{"compound": "Ag5Cr", "space_group": "Cmmm, No. 65", "method": "PBEsol", "remark": "doubtful: it relaxed to a cell whose proportions differ from the given one's by over 8%", "bulk modulus B [GPa]": 116}
{"compound": "TiSi3C4", "space_group": "R3m, No. 160", "method": "HSE06", "bulk modulus B [GPa]": 214}